Computed values

Q: What does r2SCAN with semicore states give for a Zn atom (bonded to 4 O at 1.93 to 2.07 Å) in amorphous Ga-Zn oxide (Ga:Zn = 1:2) (defect-free, quenched sample 6) (remark: such values missed their lab check; a learned potential made the glass)?
A: The ⁶⁷Zn quadrupole coupling constant (C_Q) is 21.3 MHz.

Q: What does DFT (r2SCAN) give for a Zn atom (bonded to 4 O; 3.91 Å from the defect) at an O vacancy (charge 0; the missing O was bonded to 2 Ga and 1 Zn; nearest metals Ga at 1.3 Å, Ga at 1.5 Å, Zn at 2.6 Å, Zn at 3.1 Å and Zn at 3.1 Å) in a-GaZnO (Ga:Zn = 1:5) (remark: such values missed their lab check; a learned potential made the glass)?
A: The ⁶⁷Zn quadrupole coupling constant (C_Q) is -21.4 MHz and the ηQ is 0.69.

Q: What does LAK on r2SCAN geometries give for a Zn atom (bonded to 4 O; to 3 O without the defect; 2.53 Å from the defect) at interstitial H (charge -1; as a hydroxyl; nearest metals Zn at 2.3 Å, Zn at 2.5 Å, Zn at 2.5 Å, Zn at 2.5 Å and In at 2.8 Å) in a-InZnO (In:Zn = 1:5) (remark: such values missed their lab check; a learned potential made the glass; it may ionize in a larger cell; metals trap two of the electrons, and in HSE06 such forms are almost never as stable as charge +1; includes a lasting rearrangement of the glass; the sign means little, as η is near 1)?
A: The ⁶⁷Zn quadrupole coupling constant (C_Q) is -24.5 MHz.

Q: What does HSE06 on r2SCAN geometries give for a Zn atom (bonded to 4 O; 3.99 Å from the defect) at an O vacancy (charge +2; the missing O was bonded to 2 Ga and 1 Zn; nearest metals Ga at 1.9 Å, Zn at 2.0 Å, Ga at 2.7 Å, Ga at 3.3 Å and Zn at 3.4 Å) in a-GaZnO (Ga:Zn = 1:1) (remark: such values missed their lab check; a learned potential made the glass)?
A: The ⁶⁷Zn quadrupole coupling constant (C_Q) is -27.5 MHz.

Q: What does HSE06 on r2SCAN geometries give for a Zn atom (bonded to 4 O; to 5 O without the defect; 2.61 Å from the defect) at an O vacancy with one H 2.3 Å away (charge -1; as H on metal; the missing O was bonded to 1 Ga and 3 Zn; the metals nearest to the vacant site are Ga at 1.5 Å, Zn at 1.7 Å, Zn at 1.7 Å, Zn at 2.6 Å and In at 3.4 Å) in amorphous In-Ga-Zn oxide (In:Ga:Zn = 1:3:6) (remark: such values missed their lab check; a learned potential made the glass; metals trap two of the electrons, and in HSE06 such forms are almost never as stable as charge +1)?
A: The ⁶⁷Zn quadrupole coupling constant (C_Q) is 17.1 MHz.

Task: estimate the HSE06 on r2SCAN geometries result for a Zn atom (bonded to 4 O; 3.31 Å from the defect) at an O vacancy holding one H (charge +1; as H on metal; the missing O was bonded to 1 In and 3 Zn; nearest metals Zn at 1.8 Å, Zn at 2.0 Å, In at 2.4 Å, Zn at 2.5 Å and Zn at 3.0 Å) in amorphous In-Zn oxide (In:Zn = 1:3) (remark: such values missed their lab check; a learned potential made the glass).
Answer: ⁶⁷Zn quadrupole coupling constant (C_Q) 17.8 MHz

Task: estimate the HSE06 on r2SCAN geometries result for a Zn atom (bonded to 3 O; to 4 O without the defect; 2.74 Å from the defect) at interstitial H (charge -1; as a hydroxyl; nearest metals Zn at 2.2 Å, In at 2.5 Å, Zn at 2.5 Å, Zn at 2.6 Å and Zn at 2.7 Å) in a-InZnO (In:Zn = 1:2) (remark: such values missed their lab check; a learned potential made the glass; it may ionize in a larger cell; metals trap two of the electrons, and in HSE06 such forms are almost never as stable as charge +1; includes a lasting rearrangement of the glass).
Answer: ⁶⁷Zn quadrupole coupling constant (C_Q) 8.6 MHz

Q: What does DFT (r2SCAN) give for a Zn atom (bonded to 3 O; 3.60 Å from the defect) at an O vacancy with one H 3.0 Å away (charge -1; as H on metal; the missing O was bonded to 2 In and 1 Zn; the metals nearest to the vacant site are In at 1.4 Å, In at 2.4 Å, Zn at 2.6 Å, Ga at 3.1 Å and In at 3.7 Å) in low-density a-InGaZnO₄ model with ρ = 4.75 g·cm⁻³ (remark: such values missed their lab check; a learned potential made the glass; metals trap two of the electrons, and in HSE06 such forms are almost never as stable as charge +1)?
A: The ⁶⁷Zn quadrupole coupling constant (C_Q) is 46.9 MHz and the ηQ is 0.71.

Task: estimate the r2SCAN with semicore states result for a Zn atom (bonded to 5 O at 2.02 to 2.16 Å) in amorphous mixed oxide of indium, gallium and zinc in the atomic proportions 1:4:1 (pristine, quenched model 7) (remark: such values missed their lab check; a learned potential made the glass).
Answer: ⁶⁷Zn quadrupole coupling constant (C_Q) 23.1 MHz

Q: What does HSE06 on r2SCAN geometries give for a Zn atom (bonded to 4 O; 2.97 Å from the defect) at an O vacancy with one H 4.6 Å away (charge -1; as H on metal; the missing O was bonded to 3 In and 1 Zn; the metals nearest to the vacant site are In at 1.7 Å, In at 2.3 Å, In at 2.5 Å, In at 2.5 Å and Zn at 3.5 Å) in amorphous In-Zn oxide (In:Zn = 1:1) (remark: such values missed their lab check; a learned potential made the glass; it may ionize in a larger cell; metals trap two of the electrons, and in HSE06 such forms are almost never as stable as charge +1; the sign means little, as η is near 1)?
A: The ⁶⁷Zn quadrupole coupling constant (C_Q) is -15.9 MHz.

Task: estimate the DFT (r2SCAN) result for a Zn atom (bonded to 5 O; to 4 O without the defect; 2.64 Å from the defect) at interstitial H (charge +1; as a hydroxyl; nearest metals Zn at 2.4 Å, Ga at 2.4 Å, Ga at 2.5 Å, Zn at 2.6 Å and Ga at 2.7 Å) in a-GaZnO (Ga:Zn = 2:1) (remark: such values missed their lab check; a learned potential made the glass).
Answer: ⁶⁷Zn quadrupole coupling constant (C_Q) -28.0 MHz and ηQ 0.30

Q: What does HSE06 on r2SCAN geometries give for a Zn atom (bonded to 3 O; to 4 O without the defect; 2.69 Å from the defect) at an O vacancy (charge 0; the missing O was bonded to 2 In and 2 Zn; nearest metals In at 1.7 Å, Zn at 1.7 Å, In at 2.4 Å, Zn at 2.7 Å and Zn at 3.1 Å) in amorphous mixed oxide of indium, gallium and zinc in the atomic proportions 5:1:6 (remark: such values missed their lab check; a learned potential made the glass)?
A: The ⁶⁷Zn quadrupole coupling constant (C_Q) is 46.8 MHz.

Task: estimate the DFT (r2SCAN) result for a Zn atom (bonded to 4 O; 3.94 Å from the defect) at interstitial H (charge -1; as H on metal; nearest metals Ga at 1.6 Å, In at 2.2 Å, Zn at 2.6 Å, Zn at 2.7 Å and Ga at 3.6 Å) in amorphous mixed oxide of indium, gallium and zinc in the atomic proportions 1:1:2 (remark: such values missed their lab check; a learned potential made the glass; usually not the lowest form at this charge; includes a lasting rearrangement of the glass).
Answer: ⁶⁷Zn quadrupole coupling constant (C_Q) -18.9 MHz and ηQ 0.53

Q: What does LAK on r2SCAN geometries give for a Zn atom (bonded to 4 O; 3.49 Å from the defect) at interstitial H (charge -1; as a hydroxyl; nearest metals Zn at 2.5 Å, Zn at 2.7 Å, In at 2.7 Å, In at 3.0 Å and In at 3.0 Å) in a-InZnO (In:Zn = 2:1) (remark: such values missed their lab check; a learned potential made the glass; the structure isn't a minimum in HSE06; it may ionize in a larger cell; metals trap two of the electrons, and in HSE06 such forms are almost never as stable as charge +1; includes a lasting rearrangement of the glass)?
A: The ⁶⁷Zn quadrupole coupling constant (C_Q) is -23.4 MHz.

Q: What does HSE06 on r2SCAN geometries give for a Zn atom (bonded to 4 O; to 5 O without the defect; 2.59 Å from the defect) at an O vacancy with one H 2.4 Å away (charge -1; as H on metal; the missing O was bonded to 2 In, 1 Ga and 1 Zn; the metals nearest to the vacant site are In at 1.5 Å, In at 1.8 Å, Zn at 2.6 Å, Ga at 2.9 Å and Zn at 3.7 Å) in amorphous mixed oxide of indium, gallium and zinc in the atomic proportions 5:1:3 (remark: such values missed their lab check; a learned potential made the glass; it may ionize in a larger cell; metals trap two of the electrons, and in HSE06 such forms are almost never as stable as charge +1)?
A: The ⁶⁷Zn quadrupole coupling constant (C_Q) is -25.8 MHz.

Q: What does r2SCAN with semicore states give for a Zn atom (bonded to 4 O at 1.92 to 2.05 Å) in amorphous mixed oxide of indium, gallium and zinc in the atomic proportions 2:1:3 (pristine, quenched model 6) (remark: such values missed their lab check; a learned potential made the glass)?
A: The ⁶⁷Zn quadrupole coupling constant (C_Q) is 14.9 MHz.

Q: What does HSE06 on r2SCAN geometries give for a Zn atom (bonded to 4 O; 3.55 Å from the defect) at an O vacancy holding one H (charge -1; as H on metal; the missing O was bonded to 1 In, 1 Ga and 1 Zn; nearest metals Ga at 1.8 Å, Zn at 2.1 Å, In at 2.6 Å, Zn at 3.0 Å and Ga at 3.2 Å) in amorphous mixed oxide of indium, gallium and zinc in the atomic proportions 1:2:1 (remark: such values missed their lab check; a learned potential made the glass; it may ionize in a larger cell; metals trap two of the electrons, and in HSE06 such forms are almost never as stable as charge +1; the sign means little, as η is near 1)?
A: The ⁶⁷Zn quadrupole coupling constant (C_Q) is -19.8 MHz.

Q: What does DFT (r2SCAN) give for a Zn atom (bonded to 4 O; 3.73 Å from the defect) at an O vacancy (charge 0; the missing O was bonded to 2 In and 1 Ga; nearest metals In at 1.3 Å, In at 1.8 Å, Ga at 2.9 Å, Zn at 3.3 Å and Zn at 3.5 Å) in amorphous mixed oxide of indium, gallium and zinc in the atomic proportions 1:3:2 (remark: such values missed their lab check; a learned potential made the glass)?
A: The ⁶⁷Zn quadrupole coupling constant (C_Q) is 28.1 MHz and the ηQ is 0.64.

Task: estimate the HSE06 on r2SCAN geometries result for a Zn atom (bonded to 4 O; 3.96 Å from the defect) at an O vacancy with one H 3.5 Å away (charge -1; as H on metal; the missing O was bonded to 2 In and 1 Zn; the metals nearest to the vacant site are In at 1.6 Å, Zn at 1.7 Å, Zn at 1.8 Å, In at 3.6 Å and Zn at 4.0 Å) in amorphous mixed oxide of indium, gallium and zinc in the atomic proportions 2:1:2 (remark: such values missed their lab check; a learned potential made the glass; metals trap two of the electrons, and in HSE06 such forms are almost never as stable as charge +1).
Answer: ⁶⁷Zn quadrupole coupling constant (C_Q) 19.5 MHz

Task: estimate the DFT (r2SCAN) result for a Zn atom (bonded to 3 O; 3.61 Å from the defect) at an O vacancy with one H 3.6 Å away (charge -1; as H on metal; the missing O was bonded to 3 In and 1 Ga; the metals nearest to the vacant site are Zn at 1.5 Å, Ga at 1.6 Å, In at 2.5 Å, Zn at 2.8 Å and Zn at 3.5 Å) in amorphous mixed oxide of indium, gallium and zinc in the atomic proportions 3:1:2 (remark: such values missed their lab check; a learned potential made the glass; it may ionize in a larger cell; metals trap two of the electrons, and in HSE06 such forms are almost never as stable as charge +1).
Answer: ⁶⁷Zn quadrupole coupling constant (C_Q) 49.5 MHz and ηQ 0.37

Task: estimate the r2SCAN with semicore states result for a Zn atom (bonded to 4 O at 1.89 to 2.07 Å) in amorphous mixed oxide of indium, gallium and zinc in the atomic proportions 1:1:4 (pristine, quenched model 6) (remark: such values missed their lab check; a learned potential made the glass; the sign means little, as η is near 1).
Answer: ⁶⁷Zn quadrupole coupling constant (C_Q) -23.0 MHz

Q: What does r2SCAN with semicore states give for a Zn atom (bonded to 4 O at 1.93 to 2.06 Å) in amorphous In-Ga-Zn oxide (In:Ga:Zn = 2:3:1) (defect-free, quenched sample 8) (remark: such values missed their lab check; a learned potential made the glass)?
A: The ⁶⁷Zn quadrupole coupling constant (C_Q) is 19.9 MHz.